At the r2SCAN+rVV10 level, the band of the antisymmetric C-H stretch of CH3 bonded to Hf (2 modes per cell) at the reacting site after the step O-H* + Hf(MeCp)2Me(OMe) → O-Hf(MeCp)Me(OMe)* + MeCpH on α-cristobalite SiO2(101) surface with 4.9 single silanol groups per nm² (1.6 nm² cell) (remark: not checked against measurements; the product may have lower forms) shows an infrared intensity (per cell, field normal to the surface) of 13 km/mol.